DFT results

Q: What does DFT-PBEsol give for orthorhombic La2OSe2 [Cmcm]?
A: The formation energy is -2.45 eV/atom.

Task: estimate the DFT-r2SCAN result for Si substituting for In (next to 3 As and 1 Sb) in In3GaAsSb3 [R3m] (1 in 12).
Answer: ΔE_sub 1.68 eV